{"compound": "polonium(IV) oxide (PoO₂)", "space_group": "Fm-3m", "method": "HSE06 hybrid DFT", "theoretical VBM–CBM gap [eV]": 2.60}
{"compound": "magnesium iridium oxide MgIrO₄", "space_group": "P2₁/c", "method": "HSE06 hybrid DFT", "theoretical VBM–CBM gap [eV]": 0.94}